DFT results

| Compound | Space group | System | measured | Theory | Remark | Result |
|---|---|---|---|---|---|---|
| CuPt-ordered InAlP₂ | R3m, no. 160 | - | Al0.5In0.5P (alloy, F-43m): smallest direct gap = 2.61 eV (film, 6e+17 carriers per cm³, p-type cladding layer in laser structure, photoreflectance) | WC | - | calculated band gap 1.31 eV |
| monoclinic InCu₇O₄ | C2/m, no. 12 | neutral vacancy on the copper sublattice (site 3 of 4), 24-atom cell, from the pure elements | - | SevenNet-l3i5 (machine-learned potential) | doubtful: it relaxed to a cell whose proportions differ from the given one's by over 8% | defect formation energy 0.47 eV |
| tetragonal MgZnHg₂Te₄ | I-4, no. 82 | - | - | DFT (PBE) | - | mean electron mass 0.05 m_e |
| hexagonal InGaSSe | P-6m2, no. 187 | neutral vacancy on the gallium sublattice, 32-atom cell, from the pure elements | - | MACE-MPA-0+D3(BJ) (machine-learned potential) | - | defect formation energy 2.62 eV |
| SrPd2As2 | I4/mmm | Ge substituting for As, 1 in 10 | - | r2SCAN meta-GGA | - | substitution energy 0.15 eV |
| aluminium nitride | - | neutral vacancy on the nitrogen sublattice in a sheet, 32-atom cell, Al-rich | - | DFT (PBE) | - | defect formation energy 3.13 eV |
| (001) B1 zinc monoxide surface | - | 12.8 Å film | - | DFT (PBEsol) | - | mean distance to the nearest neighbour 2.127 Å; distance between the film's outermost nuclei 10.72 Å; shortest distance between two atoms 2.107 Å |
| Ge2Sb2Se5 | P-3m1 | sheet, 2 layers | - | DFT-LDA | - | ionization energy 5.24 eV |
| rhombohedral HfTaC₂ | R-3m, no. 166 | neutral vacancy on the tantalum sublattice, 32-atom cell, from the pure elements | - | PET-MAD-S 1.6 (machine-learned potential) | - | defect formation energy 5.94 eV |
| monoclinic SrCa₃O₄ | C2/m, no. 12 | - | - | PBE+D3 | doubtful: it includes the strain energy of another functional's geometry | energy of formation -2.96 eV/atom |
| (11-20) trigonal lithium aluminum disulfide surface | P3m1, no. 156 | 11.3 Å film | - | HSE06@PBE | - | electron affinity 3.27 eV |
| gold | - | film with its surfaces parallel to the (111) planes, about 12 Å thick | - | DFT (PBEsol) | - | lattice constant a 2.902 Å; mean distance to the nearest neighbour 2.886 Å; height between the outermost atoms 9.408 Å |
| MgGeO2 | Pnma | (001) surface, 10.1 Å film | - | optB88-vdW | - | calculated band gap 1.94 eV |
| PbGe2C | P-6m2 | (11-20) surface, 9.8 Å film | - | r2SCAN meta-GGA | - | density of states within about 0.2 eV of the Fermi level 0.237 states/eV per atom |
| W2VMoSi8 | P-1 | - | - | DFT (PBE) | doubtful: it includes the strain energy of another functional's geometry | energy of mixing from WMoSi4 and WVSi4 in the C2/m structure 0.019 meV/atom |
| rhombohedral GaAlP₂ | R3m, no. 160 | - | - | DFT (PBEsol) | - | lattice constant a 3.839 Å; lattice constant c 19.32 Å |
| zinc-blende AlP | F-43m | (110) surface, 7.7 Å film | - | DFT (PBEsol) | - | ionization energy 5.78 eV |
| palladium diarsenide | - | film with its surfaces parallel to the (001) planes, about 9 Å thick, with P for the outermost As | - | r2SCAN meta-GGA | - | density of states within about 0.2 eV of the Fermi level 0.260 states/eV per atom |
| Nb3Au | Pm-3n | - | - | SCAN | doubtful: it includes the strain energy of another functional's geometry | energy of formation -0.24 eV/atom |
| monoclinic Y₂TaNbO₈ | C2, no. 5 | neutral vacancy on the oxygen sublattice (site 2 of 4), 24-atom cell, from the pure elements | - | DFT (PBEsol) | doubtful: it includes the strain energy of another functional's geometry | defect formation energy 6.14 eV |
| tetragonal Ti₂CN | P4/mmm, no. 123 | neutral vacancy on the titanium sublattice (next to 4 C and 2 N), 32-atom cell, from the pure elements | - | DFT (PBEsol) | - | defect formation energy 6.84 eV |
| Te7Se5 | P1 | - | - | PBE+D3(BJ) | - | bulk modulus 34 GPa |
| monoclinic TaSnSe₄ | P2/m, no. 10 | - | - | PBE+D3(BJ) | - | mean spacing of the layers 5.906 Å |
| Hf7TiC5 | Cm | - | - | revTPSS | doubtful: it includes the strain energy of another functional's geometry | energy of mixing from Hf8C5 and Ti8C5 in the R-3m structure 12.98 meV/atom |